First-principles data

Crystal	Space group	System	Functional	Net spin moment of the cell [μB]	Largest spin moment on one atom [μB]
triclinic Al3In3N4P2	P1	neutral vacant Al site (VAl) (site 2 of 3), 24 atoms per supercell	MN15-L	1	0.284